Within r2SCAN meta-GGA, Fe5Co3Al20 (space group Amm2) is found to have a largest atomic moment of 1.93 μB, a magnetisation of 0.07 T, a size of the spin polarisation at Fermi level of 23 % and a lead of parallel spins over the best other order of -20 meV per magnetic atom.